First-principles data

1. interstitial H near SiO<sub>2</sub> on polar GaN faces, depth 2.2 Å in GaN from interface 2 (N-polar (000-1) GaN/SiO<sub>2</sub>), q = +1: bonded to 1 N, q = -1: bonded to 3 Ga: TASK (remark: one site in one model; shallow levels aren't counted) preferred charge state in the p-type limit (Fermi level at the GaN VBM) 1 e, stable defect charge state at E<sub>F</sub> = E<sub>C</sub> of GaN -1 e
2. the gas-phase dissociative electron attachment e⁻ + ReO2(NH2) → ReO2 + NH2⁻: PBE0-D3(BJ)//ωB97X-D3(BJ) (remark: not checked against measurements) thermodynamic energy threshold E<sub>thr</sub> at 0 K 4.02 eV
3. reaction PhEt* + O* → cyclo[C(CHCH3)CHCHCHCHCH]* + OH* on Mo(111), PhEt: ethylbenzene: RPBE//rev-vdW-DF2 activation energy relative to the separately adsorbed reactants 0.66 eV
4. subsurface O interstitial in Cu(111), O areal density 2.0 nm⁻², energetically preferred site between 2.15 and 4.3 Å deep: BEEF-vdW on rescaled rev-vdW-DF2 geometries (remark: the same calculation in rev-vdW-DF2 missed its lab check on pure metals) E<sub>abs</sub>(O) relative to gas-phase H<sub>2</sub>O minus H<sub>2</sub> (negative = energetically favorable) 2.38 eV, energy referenced to oxygen adsorbed on the surface 1.59 eV
5. gas-phase reaction Al(CH3)2Cl → Al(CH2)Cl + CH4: rev-vdW-DF2//PBE0-D3(BJ) (remark: the same calculation in ωB97M-V missed its lab check on main-group barriers) Eyring activation enthalpy at 298 K (single step) 303.1 kJ/mol
6. HfO<sub>2</sub>/SiO<sub>2</sub>/Si<sub>0.75</sub>Ge<sub>0.25</sub>(001) (channel strained to Si), Si atom (bonded to 4 O at 1.60 to 1.63 Å; 2.5 Å into the amorphous SiO2 from the SiO2/HfO2 interface nearest the channel's upper face) in a stack: HSE06 ΔSCF (remark: atoms' shifts narrowly missed their lab check; one small model of the interface; the alloy is an ordered stand-in; the frozen core made Si's shifts 12% too large in test molecules; includes this model's interface dipole) E<sub>B</sub> − ⟨E<sub>B</sub>⟩ for Si 2p (average taken inside the Si<sub>0.75</sub>Ge<sub>0.25</sub>) 3.59 eV
7. the second intermediate in the aqueous cleavage of the Si-Si bond of SiH3-SiH3 (a cluster model of silicon) by F⁻ with NH4⁺, 3 further explicit waters, etchant at 1 mol/L, its parts already together, associative path; at this point: with the bond broken and a new group on the center: ωB97M-V/SMD//B3LYP-D4 net atomic charge of the silicon centre from intrinsic atomic orbitals 1.06 e, IAO charge on the leaving Si -0.29 e, bond order (Wiberg) of the new Si–F linkage 0.55
8. methylated amorphous SiO2 (a model of SiOCH), with 2.8 Si-CH3 and 1.4 OH per nm², reaction PH3 → PH2* + H* (with the H going to the surface's O, opening one of the surface's Si-O bonds), 1.45 nm² cell: rev-vdW-DF2//r2SCAN+rVV10 (remark: r2SCAN+rVV10 missed its lab check on barriers; a lower path may exist; one patch of a glass that a learned potential made; the slab may have a lower form) activation barrier from the adsorbed state 2.81 eV, apparent activation energy relative to the separated reactants 2.41 eV
9. Si–Si bond scission in SiH(SiH<sub>3</sub>)<sub>2</sub>-SiH<sub>3</sub> (Si cluster model) by aqueous F⁻ in the presence of NH<sub>4</sub>⁺, associative reaction path, 1 M etchant as a preformed complex, 3 added explicit waters: ωB97M-V/SMD//B3LYP-D4 (remark: this method missed its lab check) gas-phase electronic energy component of the Gibbs free energy of activation at 25 °C 116.5 kJ/mol, continuum solvation component of the Gibbs free energy barrier at 25 °C -49.5 kJ/mol, contribution of the zero-point energy change to the free energy of activation at 25 °C 0.5 kJ/mol, thermal enthalpy term ΔH‡_therm of the Gibbs energy of activation at 25 °C 2.7 kJ/mol, entropic component of the activation free energy (−TΔS, 25 °C) 48.5 kJ/mol
10. the intermediate in the aqueous cleavage of the Si-C bond of Si(CH2SiH3)(OH)2-CH2SiH3 (a cluster model of SiC or SiCO) by F⁻, 3 further explicit waters, etchant at 1 mol/L, associative path; at this point: adduct: ωB97M-V/SMD//B3LYP-D4 Si-C Wiberg bond order (bond to the leaving group) 0.75, net atomic charge of the silicon centre from intrinsic atomic orbitals 1.70 e, IAO charge on the leaving C -1.10 e, bond order (Wiberg) of the new Si–F linkage 0.37
11. clean (110) surface of tungsten, reaction WCl5 → WCl4* + Cl* at a full inhibitor layer of acetylacetone (enol) (bound by Hacac → C5H7O2* + ½ H2; 2.7 per nm²), A = 1.48 nm² per cell: r2SCAN+rVV10 min of the two reacting W-Cl distances at the TS 3.00 Å, longer of the two W-Cl distances involved in the reaction at the transition state 4.25 Å, reacting W···W separation at the saddle point 3.91 Å
12. gas-phase reaction Cu(NMe2) → CuH + MeN=CH2: transition-state theory on ωB97M-V//PBE0-D3(BJ) (remark: not checked against measurements) base-10 logarithm of the high-pressure limiting rate constant (in s⁻¹) at 200 °C -1.8, base-10 logarithm of the high-pressure limiting rate constant (in s⁻¹) at 300 °C 0.9, base-10 logarithm of the high-pressure limiting rate constant (in s⁻¹) at 400 °C 2.8